Calculated properties

Q: What does r2SCAN give for rhombohedral Al1 Ga2 In1 Sb4 (space group #160) (-3% uniaxial strain along [0001])?
A: The cell parameter a is 4.449 angstrom, the cell parameter along the c axis is 42.05 angstrom, the ρ is 5.310 g/cm^3, the mean distance to the closest neighbouring atom is 2.648 angstrom, the shortest bond length from Ga to its first coordination sphere is 2.613 angstrom and the longest Ga–X distance (X = first-shell neighbor) is 2.688 angstrom.

Q: What does PBE+D3 give for rhombohedral Ge3 O8 Si1 (space group #148)?
A: The hole conductivity effective mass (directional harmonic mean) is 0.805 m_e.

Q: What does GFN1-xTB (tight binding) give for orthorhombic Mo2 S8 W1 Zr1 (space group #25) (+2% uniaxial strain along [100], other dimensions held) (remark: doubtful: it relaxed to a cell whose proportions differ from the given one's by over 8%)?
A: The near-Fermi-level density of states (DOS, window half-width ≈ 0.4 eV) is 0.337 states/eV per atom, the energy relative to the unstrained structure is 3.215 meV atom⁻¹ and the longitudinal stress in uniaxial tension (+) or compression (−) is 2.665 GPa.

Task: estimate the PBE result for orthorhombic Hf1 O4 W1 (space group #65) (-1% biaxial strain in the (001) plane).
Answer: average volume per atom 12 Å^3/atom